Calculated properties

r2SCAN run on tetragonal Mg2 Ru2 Y1 [I4/mmm, #139] finished: density = 5.618 g cm⁻³, nearest-neighbor distance averaged over all atoms = 2.639 Å, unit-cell edge length a = 4.151 Å, c-axis lattice parameter = 11.65 Å, mean Ru-site bond distance (CN = 5) = 2.639 Å
HSE06 run on cubic Cs1 P1 Rb2 [Fm-3m, #225] finished: density = 3.682 g cm⁻³, nearest-neighbor distance averaged over all atoms = 3.660 Å, unit-cell edge length a = 8.453 Å, mean P-site bond distance (CN = 8) = 3.660 Å
r2SCAN run on cubic La6 Lu1 O2 Sc1 [Fm-3m, #225] finished: density = 6.617 g cm⁻³, nearest-neighbor distance averaged over all atoms = 2.786 Å, unit-cell edge length a = 10.29 Å, mean La-site bond distance (CN = 2) = 2.572 Å
r2SCAN run on tetragonal Al1 Ti3 [I4/mmm, #139] finished: density = 4.255 g cm⁻³, nearest-neighbor distance averaged over all atoms = 2.799 Å, unit-cell edge length a = 3.959 Å, c-axis lattice parameter = 8.495 Å, minimum distance from Al to any other atom = 2.799 Å [expt.: Al1 Ti3 (α2, DO19, P63/mmc): density 4.3 g/cm³]
r2SCAN run on monoclinic ordered Ba0.25Sr0.75CuSb [C2/m, #12] finished: density = 5.870 g cm⁻³, nearest-neighbor distance averaged over all atoms = 2.886 Å, unit-cell edge length a = 19.77 Å, unit-cell parameter b = 4.532 Å, c-axis lattice parameter = 7.849 Å, β (conventional cell) = 113.4 deg
r2SCAN run on rhombohedral Ba1 Pb1 Te2 [R-3m, #166] finished: density = 6.312 g cm⁻³, nearest-neighbor distance averaged over all atoms = 3.366 Å, unit-cell edge length a = 4.813 Å, c-axis lattice parameter = 23.59 Å, mean Ba-site bond distance (CN = 6) = 3.486 Å
r2SCAN run on hexagonal Cu1 Ge1 Lu1 [P6_3mc, #186] finished: density = 9.763 g cm⁻³, nearest-neighbor distance averaged over all atoms = 2.588 Å, unit-cell edge length a = 4.199 Å, c-axis lattice parameter = 6.932 Å, mean Ge-site bond distance (CN = 10) = 2.829 Å
r2SCAN run on orthorhombic Au1 Hf6 Pd2 W3 [Cmmm, #65] finished: density = 15.30 g cm⁻³, nearest-neighbor distance averaged over all atoms = 2.849 Å, unit-cell edge length a = 4.715 Å, unit-cell parameter b = 14.14 Å, c-axis lattice parameter = 6.614 Å, mean Pd–neighbor distance (8 nearest neighbors) = 2.914 Å
r2SCAN run on cubic Hf1 Ir1 Li1 Pb1 [F-43m, #216] finished: density = 14.09 g cm⁻³, nearest-neighbor distance averaged over all atoms = 2.818 Å, unit-cell edge length a = 6.508 Å, mean Pb-site bond distance (CN = 8) = 2.818 Å
r²SCAN+D3(BJ) run on rhombohedral Sb3 Sc1 Se1 Te5 [R3m, #160] finished: density = 6.056 g cm⁻³, nearest-neighbor distance averaged over all atoms = 2.953 Å, unit-cell edge length a = 4.188 Å, mean Sc-site bond distance (CN = 6) = 2.869 Å
HSE06+D3 run on triclinic Cl2 Hf1 S2 [P-1, #2] finished: density = 4.361 g cm⁻³, nearest-neighbor distance averaged over all atoms = 2.336 Å, unit-cell edge length a = 6.355 Å, unit-cell parameter b = 6.666 Å, c-axis lattice parameter = 7.087 Å, mean Cl–neighbor distance (2 nearest neighbors) = 2.570 Å
HSE06 run on orthorhombic Bi1 P1 Si1 Zn1 [I2_12_12_1, #24] finished: density = 5.725 g cm⁻³, nearest-neighbor distance averaged over all atoms = 2.426 Å, unit-cell edge length a = 5.679 Å, unit-cell parameter b = 5.888 Å, c-axis lattice parameter = 11.57 Å, mean Bi-site bond distance (CN = 4) = 2.655 Å
r²SCAN+D3(BJ) run on rhombohedral N2 Sn2 Sr1 [R-3m, #166] finished: density = 6.073 g cm⁻³, nearest-neighbor distance averaged over all atoms = 2.382 Å, unit-cell edge length a = 3.439 Å, c-axis lattice parameter = 28.28 Å, mean Sr-site bond distance (CN = 6) = 2.606 Å
HSE06 run on monoclinic Li3 O4 V1 [C2/m, #12] finished: density = 3.431 g cm⁻³, nearest-neighbor distance averaged over all atoms = 1.898 Å, unit-cell edge length a = 9.599 Å, unit-cell parameter b = 2.856 Å, c-axis lattice parameter = 4.925 Å, β (conventional cell) = 103.3 deg
PBEsol run on ScCuMnGe2 [I-4m2] finished: density = 6.604 g cm⁻³, nearest-neighbor distance averaged over all atoms = 2.509 Å, unit-cell edge length a = 3.833 Å, c-axis lattice parameter = 10.57 Å, mean Sc-site bond distance (CN = 16) = 3.115 Å
r2SCAN run on AlGaP2 [Pmn21] finished: density = 3.231 g cm⁻³, nearest-neighbor distance averaged over all atoms = 2.363 Å, unit-cell edge length a = 3.853 Å, unit-cell parameter b = 6.671 Å, c-axis lattice parameter = 6.344 Å, mean Ga-site bond distance (CN = 4) = 2.366 Å
r2SCAN run on Cu3Sn2S2 [R-3m] finished: density = 6.560 g cm⁻³, nearest-neighbor distance averaged over all atoms = 2.439 Å, unit-cell edge length a = 5.630 Å, c-axis lattice parameter = 13.62 Å, mean Cu-site bond distance (CN = 2) = 2.293 Å
r2SCAN run on hexagonal Si2 Zr1 [P6/mmm, #191] finished: density = 4.927 g cm⁻³, nearest-neighbor distance averaged over all atoms = 2.516 Å, unit-cell edge length a = 4.004 Å, c-axis lattice parameter = 3.577 Å, minimum distance from Zr to any other atom = 2.923 Å [expt.: Si2 Zr1 (Cmcm): density 4.83 g/cm³]
PBEsol run on Ba2Au2CoO2Se2 [I4/mmm] finished: density = 8.988 g cm⁻³, nearest-neighbor distance averaged over all atoms = 2.508 Å, unit-cell edge length a = 4.039 Å, c-axis lattice parameter = 20.78 Å, mean Au-site bond distance (CN = 8) = 2.809 Å
r2SCAN run on monoclinic Ag2 Ge1 S1 Se3 Zn1 [Cm, #8] finished: density = 5.407 g cm⁻³, nearest-neighbor distance averaged over all atoms = 2.382 Å, unit-cell edge length a = 7.787 Å, unit-cell parameter b = 7.899 Å, c-axis lattice parameter = 7.325 Å, β (conventional cell) = 121.9 deg
r2SCAN run on trigonal Na6 O1 Se2 [P-3m1, #164] finished: density = 2.884 g cm⁻³, nearest-neighbor distance averaged over all atoms = 2.418 Å, unit-cell edge length a = 6.583 Å, c-axis lattice parameter = 4.785 Å, mean Se-site bond distance (CN = 12) = 3.156 Å
PBEsol run on tetragonal Al3 Ir4 Ti1 [I4/mmm, #139] finished: density = 13.54 g cm⁻³, nearest-neighbor distance averaged over all atoms = 2.608 Å, unit-cell edge length a = 4.120 Å, c-axis lattice parameter = 12.96 Å, mean Ir-site bond distance (CN = 12) = 2.719 Å
HSE06 run on NaTe [C2/m] finished: density = 4.067 g cm⁻³, nearest-neighbor distance averaged over all atoms = 2.991 Å, unit-cell edge length a = 6.619 Å, unit-cell parameter b = 6.379 Å, c-axis lattice parameter = 6.502 Å, β (conventional cell) = 116.4 deg
r2SCAN run on TaGeSe2 [P-6m2] finished: density = 7.704 g cm⁻³, nearest-neighbor distance averaged over all atoms = 2.627 Å, unit-cell edge length a = 3.392 Å, c-axis lattice parameter = 8.904 Å, mean Ge-site bond distance (CN = 2) = 2.776 Å
r2SCAN run on cubic Al1 Cr1 Mn1 W1 [F-43m, #216] finished: density = 10.08 g cm⁻³, nearest-neighbor distance averaged over all atoms = 2.571 Å, unit-cell edge length a = 5.938 Å, mean Cr-site bond distance (CN = 8) = 2.571 Å
r2SCAN run on rhombohedral Mg1 Sc2 Se1 [R-3m, #166] finished: density = 3.483 g cm⁻³, nearest-neighbor distance averaged over all atoms = 2.797 Å, unit-cell edge length a = 3.614 Å, c-axis lattice parameter = 24.43 Å, mean Se-site bond distance (CN = 6) = 2.666 Å
r2SCAN run on monoclinic ordered Mg0.75Zn0.25Se0.5Te0.5 [C2, #5] finished: density = 3.986 g cm⁻³, nearest-neighbor distance averaged over all atoms = 2.567 Å, unit-cell edge length a = 13.62 Å, unit-cell parameter b = 6.138 Å, c-axis lattice parameter = 6.130 Å, β (conventional cell) = 116.3 deg
r2SCAN run on rhombohedral ordered NaSn0.5Ge0.5Cl3 [R3, #146], -1% [1-100] uniaxial strain finished: density = 2.478 g cm⁻³, nearest-neighbor distance averaged over all atoms = 2.530 Å, shortest Sn–neighbor distance in the first coordination shell = 2.568 Å, distance from Sn to its farthest first-shell neighbor = 2.570 Å, mean strain normal to the load axis = 0.366 %
HSE06 run on trigonal Be3 Cd3 Se2 Te4 [P3m1, #156] finished: density = 5.363 g cm⁻³, nearest-neighbor distance averaged over all atoms = 2.520 Å, unit-cell edge length a = 4.164 Å, c-axis lattice parameter = 21.29 Å, mean Be-site bond distance (CN = 4) = 2.465 Å
r2SCAN run on K3Sc3TeSe5 [Cm] finished: density = 3.943 g cm⁻³, nearest-neighbor distance averaged over all atoms = 2.856 Å, unit-cell edge length a = 7.012 Å, unit-cell parameter b = 12.14 Å, c-axis lattice parameter = 8.012 Å, β (conventional cell) = 107.0 deg
r2SCAN run on rhombohedral Bi1 Lu2 O6 Sb1 [R3, #146] finished: density = 7.719 g cm⁻³, nearest-neighbor distance averaged over all atoms = 2.074 Å, unit-cell edge length a = 6.096 Å, mean Bi–neighbor distance (6 nearest neighbors) = 2.627 Å
r2SCAN run on monoclinic O4 Sn3 Zn1 [Pm, #6] finished: density = 5.151 g cm⁻³, unit-cell edge length a = 5.644 Å, unit-cell parameter b = 3.320 Å, β (conventional cell) = 92.86 deg